[RPBE] aluminum antimonide AlSb (F4̄3m), tensile loading in the [110] direction, uniaxial stress state (remark: not checked against measurements): engineering strain corresponding to the ideal tensile strength = 22.5 %
[rev-vdW-DF2//r²SCAN+rVV10] otherwise clean mixed-dimer InP(001)-(2×4) surface, reaction C(CH3)3* → H* + CH2C(CH3)2(g) (β-hydride elimination; the group's β H atom goes to a surface P atom that is bonded to its site) at the two atoms of one dimer (In-C(CH3)3 and bare P), surface supercell of 2.77 nm² (remark: not checked against measurements): reaction energy with products at infinite separation = 0.55 eV, pre-desorption reaction energy (to adsorbed products) = -0.04 eV, E_des of the gaseous product = 0.59 eV
[HISS] single silicon vacancy near the boundary between SiO₂ and (110) Si₀.₇₅Ge₀.₂₅ epitaxially strained to Si, Si₀.₇₅Ge₀.₂₅ side of interface 1, d = 6.7 Å, NN = 2 Ge + 2 Si (remark: one site in one model; the same calculation in HSE06 missed its lab check): effective correlation energy U (negative for negative-U behavior), charge state 0 = 0.75 eV, effective correlation energy U (negative for negative-U behavior), charge state -1 = 0.40 eV, effective correlation energy U (negative for negative-U behavior), charge state -2 = 0.44 eV
[r²SCAN] a-In–Ga–Zn–O with cation ratio In:Ga:Zn = 1:3:2, Zn atom (bonded to 6 O; to 5 O without the defect; 3.45 Å from the defect) at interstitial H (charge -1; as a hydroxyl; nearest metals Ga at 2.3 Å, Zn at 2.5 Å, Zn at 3.0 Å, In at 3.2 Å and Zn at 3.4 Å) (remark: not checked against measurements; a learned potential made the glass; metals trap two of the electrons, and in HSE06 such forms are almost never as stable as charge +1; without the cell's charged background, about 0.2 eV higher per unit of positive charge; with the core hole its sign may differ): initial-state Zn 1s binding energy relative to the average for zinc in the defect-free film = -0.01 eV, initial-state Zn 1s core-level binding energy shift relative to the same atom in the defect-free structure = 0.05 eV
[HSE06-D3//r²SCAN+rVV10] adsorbed H₂O₂ on clean In₀.₅Ga₀.₅As(110), coverage 0.69 per nm², reacted: split into OH (on As) and OH (on Ga), 1 O-O bond opened (remark: the same calculation in r2SCAN+rVV10 missed its lab check; the alloy is an ordered stand-in; other products may be lower): reactive adsorption energy from the gas (negative if exothermic) = -3.61 eV
[r²SCAN + T-matrix and Boltzmann transport] cubic diamond (C), I_C, charge state +2, 1 unpaired electron, free-carrier scattering neglected, defect concentration 1 × 10²⁰ cm⁻³ (remark: this method missed its lab check on dopants that give free carriers; leaves out scattering by the defect's spin or reorientation): lattice thermal conductivity at room temperature with defect scattering from the mass difference only = 520 W/(m K), κ_L (300 K, defect IFC perturbation only) = 447 W/(m K)
[r²SCAN] N vacancy near the interface of SiO2 on Si3N4 (model 2), distance to interface 2 = 1.2 Å, in a-Si₃N₄, Si coordination number 3 (remark: one site in one model; a metastable level in HSE06; the defect moves or rebonds away from this site; the same calculation in HSE06 missed its lab check): defect level (+1/0) above E_V of a-Si₃N₄ = 2.10 eV
[rev-vdW-DF2] (CH₃)₃CNH₂(a) → CH₃C(CH₂)(CH₃)NH₂(a) + H(a) on the Pt(111) facet (remark: not checked against measurements): reaction energy for separately adsorbed reactants and products = -0.07 eV
[HSE06] monoclinic ZrO2 (P21/c), C on O's site next to Mg on Zr's site, charge -1, spin 1/2, on the O site with 3 Zr at a mean 2.09 Å, about C1 symmetry, nucleus: Zr with 6 O at 2.10 to 2.29 Å and 1 C at 2.38 Å, 2.38 Å from the atom with the most spin (remark: this charge is never the stable one; the isotropic part is numerically unsure by about 3 MHz; the isotropic part lacks core polarization): zirconium-91 principal hyperfine coupling (smallest in magnitude) = -37.2 MHz, ⁹¹Zr principal hyperfine coupling constant of intermediate magnitude = -39.3 MHz, ⁹¹Zr hyperfine interaction tensor eigenvalue of greatest magnitude = -67.0 MHz
[r²SCAN+rVV10] hydroxylated (1̄11) surface of monoclinic HfO₂ with 2.3 terminal OH/nm² and 2.3 bridging OH/nm², band of the antisymmetric Mo-F stretch of F bonded to Mo (one mode per cell) at the reacting site before the step O-MoF5* + H2O → O-MoF4(OH)* + HF (earlier: MoF6 binds at O-H and loses F as HF), simulation cell of 1.3 nm² (remark: such values missed their lab check in r2SCAN+rVV10; other bonds also changed, which the equation doesn't show): harmonic frequency = 654 cm^-1, harmonic freq. (deuterated, H → D) = 659 cm^-1
[r²SCAN+rVV10] hydroxylated bixbyite In₂O₃(111) slab carrying 3.4 bridge-bonded OH per nm², gain peak (mostly the O-H stretch of weakly hydrogen-bonded OH bonded to three In) in the infrared difference spectrum (after less before, reacting groups only, field normal to the surface, 20 cm-1 line width) of the step O-H* + HfCl4 → O-HfCl3* + HCl, simulation cell of 1.8 nm² (remark: not checked against measurements; the product may have lower forms): IR intensity increase ΔI per cell, as one line of the same peak height = 87 km/mol
[LDA] layered hexagonal ZnO alloyed with Ca (8.33% of the cation sublattice), flat layers imposed, epitaxially strained to the (0001) plane of the wurtzite phase at +3% biaxial strain, single Zn₄₄Ca₄O₄₈ SQS (remark: not checked against measurements): total energy relative to the wurtzite-structure film = 104.2 meV per formula unit